Simulation summary

* tetragonal MgZrNi2Sb2 (magnesium zirconium nickel antimonide) (I-42d): DFT-r2SCAN energy separation between the two highest valence bands 0.13 eV
* orthorhombic Ag2Cl2HgSe (Cmc21): r2SCAN+rVV10 energy separation between the two highest valence bands 0.14 eV
* orthorhombic Ba2NO3P (Pnma): DFT-r2SCAN energy separation between the two highest valence bands 0.00 eV
* rhombohedral lithium tin trichloride (R3c): r2SCAN+rVV10 energy separation between the two highest valence bands 0.00 eV
* monoclinic C16H16ClNO3 (P21): r2SCAN+rVV10 energy separation between the two highest valence bands 0.00 eV
* Rb2Sr2UO6 (C2/m): DFT-r2SCAN energy separation between the two highest valence bands 0.00 eV
* orthorhombic Na2MgZnSb2 (sodium magnesium zinc antimonide) (Ibam): r2SCAN+rVV10 energy separation between the two highest valence bands 0.00 eV
* Ba5Ge2Te2 (Cmce): r2SCAN+rVV10 energy separation between the two highest valence bands 0.00 eV